Simulation summary

According to LDA, AlN (space group F-43m) (remark: doubtful: it includes the strain energy of another functional's geometry) has an E − E(P-6m2) of -487.2 meV per atom.